DFT results

Task: estimate the r2SCAN+rVV10 result for SnSe2 [P63/mmc] (remark: doubtful: it includes the strain energy of another functional's geometry).
Answer: energy relative to the octahedral (1T) structure 276.5 meV/atom

Q: What does LDA (VWN) give for chromium diselenide (CrSe$_2$) [Pa-3] (remark: doubtful: it includes the strain energy of another functional's geometry)?
A: The energy relative to the octahedral (1T) structure is 39.47 meV/atom.

Task: estimate the rSCAN result for hafnium diselenide (HfSe$_2$) [P6$_3$/mmc] (remark: doubtful: it includes the strain energy of another functional's geometry).
Answer: energy relative to the octahedral (1T) structure 200.6 meV/atom

Q: What does LDA (VWN) give for hafnium disulfide (HfS$_2$) [Pa-3] (remark: doubtful: it includes the strain energy of another functional's geometry)?
A: The energy relative to the octahedral (1T) structure is 251.6 meV/atom.

Q: What does LDA give for platinum disulfide (PtS$_2$) [P6$_3$/mmc] (remark: doubtful: it includes the strain energy of another functional's geometry)?
A: The energy relative to the octahedral (1T) structure is 554.6 meV/atom.